{"compound": "reaction HCOOH* → HCO* + OH* on Ru(0001) precovered with 1.3 (Cp) per nm²", "system": "1.59 nm² cell", "method": "rev-vdW-DF2", "remark": "this method missed its lab check on clean surfaces' barriers; the clean surface's cell may differ in width", "energy of the transition state less that on the clean surface, both relative to the gas [eV]": -0.04}
{"compound": "amorphous In-Ga-Zn-O (In:Ga:Zn = 2:3:1)", "system": "In atom (bonded to 6 O; 2.58 Å from the defect) at an O vacancy (charge +2; the missing O was bonded to 1 In and 2 Ga; nearest metals Ga at 2.3 Å, Ga at 2.4 Å, In at 2.6 Å, Zn at 2.8 Å and Ga at 3.1 Å)", "method": "r²SCAN", "remark": "such values missed their lab check, which had only other elements; a learned potential made the glass; includes a lasting rearrangement of the glass", "quadrupole coupling C_Q of ¹¹⁵In [MHz]": -287, "field-gradient asymmetry η": 0.73}
{"compound": "BCl3 adsorption on GaN(10-10) bearing Ga–OH and N–H terminations, one per top atom", "system": "coverage 1.01 per nm², intact", "method": "r2SCAN+rVV10", "remark": "at best metastable, as a reacted form is lower in r2SCAN+rVV10; a bond of the surface opens", "net Bader charge on the adsorbate [e]": 0.00, "vacuum level shift on adsorption [eV]": 1.18}
{"compound": "(3OH + H2O)/AlN(0001) with one adsorbate on each top-layer Al", "system": "Al atom (bonded to 3 Cl, and to 3 O of the surface) of intact adsorbed AlCl3, coverage 1.00 per nm²", "method": "r2SCAN ΔSCF on r2SCAN+rVV10 geometries", "remark": "its lab check passed, but had no case like this; the slab has an unscreened polarization field; the surface is metastable, as it has a lower form; the slab's own field lowers the top's lines by roughly 0.55 eV against the substrate's; its calibration, in a metal, may not carry over; a bond of the surface opens", "core-level Al 2p3/2 binding energy (from the vacuum level of the adsorbate-free surface, calibrated to one measured line) [eV]": 79.34}
{"compound": "silicon (Si)", "system": "platinum-tellurium pair (Pt_Si–Te_Si), in its lowest form at each charge", "method": "HSE06", "change in formation energy at a hydrostatic volume change of -1.5% (charge +2, Fermi level at the valence band top) [meV]": 104, "change in formation energy at a hydrostatic volume change of +1.5% (charge +2, Fermi level at the valence band top) [meV]": -102, "change in formation energy at -2% biaxial strain in the (001) plane in the most favourable orientation (charge +2, Fermi level at the valence band top) [meV]": 287, "change in formation energy at +2% biaxial strain in the (001) plane in the most favourable orientation (charge +2, Fermi level at the valence band top) [meV]": 103, "change in formation energy at -1% strain under uniaxial stress along [110] in the most favourable orientation (charge +2, Fermi level at the valence band top) [meV]": 124, "change in formation energy at +1% strain under uniaxial stress along [110] in the most favourable orientation (charge +2, Fermi level at the valence band top) [meV]": -30}
{"compound": "TiN", "space_group": "Fm-3m", "system": "ordered alloy with Al on 1 of 8 Ti sites, neutral Ti7AlN8 cell of symmetry Fm-3m, in tension along [100], other stresses relaxed", "method": "r²SCAN", "distance between the Al-N neighbours that the load stretches most (at 12.5% tensile strain) [Å]": 2.369, "distance between the Al-N neighbours that the load stretches most (at 15% tensile strain) [Å]": 2.437, "distance between the Al-N neighbours that the load stretches most (at 17.5% tensile strain) [Å]": 2.513, "distance between the Al-N neighbours that the load stretches most (at 20% tensile strain) [Å]": 2.580}
{"compound": "the reaction Rh(C2H4)2(acac)* → Rh(CH3C(O)CHC(CH2)O)(C2H4)2* + H* on Rh(111) precovered with 10.2 Si per nm²", "system": "1.57 nm² cell, acac: acetylacetonate", "method": "rev-vdW-DF2", "remark": "this method missed its lab check on clean surfaces' barriers; the surface itself rearranges", "energy of the transition state relative to the gas-phase reactant [eV]": -2.58}
{"compound": "excess Y atom dissolved in P-doped SiO2 glass with P:Si of 1:8", "system": "charge +2, Fermi level at mid-gap, mean over cells' lowest sites", "method": "HSE06 on r2SCAN geometries", "remark": "not checked against measurements; the glass is a bond-switching model; charge or spin leaves the guest in some cells", "solution energy (against a free Y atom) [eV]": -5.40}
{"compound": "Mn at the Σ13 (431)[-111] symmetric tilt grain boundary in bcc Mo", "system": "substituting for Mo 3.5 Å from the boundary plane, one solute atom per 1.01 nm²", "method": "r²SCAN", "remark": "this method missed its lab check", "segregation energy from a substitutional site in bulk Mo (negative if bound) [eV]": 0.12}
{"compound": "amorphous In-Ga-Zn oxide (In:Ga:Zn = 2:1:2)", "system": "Zn atom (bonded to 4 O; 3.48 Å from the defect) at an O vacancy (charge +2; the missing O was bonded to 2 In and 1 Zn; nearest metals In at 1.7 Å, In at 2.4 Å, Zn at 2.8 Å, Ga at 3.1 Å and Zn at 3.5 Å)", "method": "r²SCAN", "remark": "not checked against measurements; a learned potential made the glass; without the cell's charged background, about 0.2 eV higher per unit of positive charge; with the core hole its sign may differ", "initial-state Zn 1s binding-energy shift (relative to its element's mean in the defect-free film) [eV]": 0.16, "initial-state Zn 1s binding-energy shift (relative to the same atom without the defect) [eV]": 0.49}
{"compound": "gaseous CrCp", "system": "name: (cyclopentadienyl)chromium", "method": "binary-encounter-Bethe (BEB) theory on Hartree-Fock orbitals with an ωB97M-V threshold", "remark": "not checked against measurements", "peak total electron-impact ionization cross section [Å²]": 15.9}
{"compound": "nitrogen ingress at the (0001) face of titanium", "system": "1.9 N atoms/nm², from its most stable site on the surface to that up to 2.15 Å deep", "method": "rev-vdW-DF2 + harmonic transition-state theory", "remark": "this method missed its lab check; magnetic, but relaxed without spin", "log10 of the rate constant in s⁻¹ (200 °C)": 6.5, "log10 of the rate constant in s⁻¹ (300 °C)": 7.7, "log10 of the rate constant in s⁻¹ (400 °C)": 8.5}